When MgY2Ge2 [P4/mbm] is calculated with r²SCAN+SOC (remark: The undoped crystal's own electrons and holes change the coefficient by 10 μV/K or more up to 10²¹ per cm³ at 300 K, up to 10²¹ at 600 K and up to 10²¹ at 900 K, and the second set's often at heavier doping and lower temperature too. Those values hang on the overlap, and on giving electrons and holes the same relaxation time. r2SCAN can close a real gap. HSE06 gives these bands no gap), the intrinsic S at 300 K is 2 uV/K, the intrinsic S at 600 K is 4 uV/K and the intrinsic S at 900 K is 7 uV/K.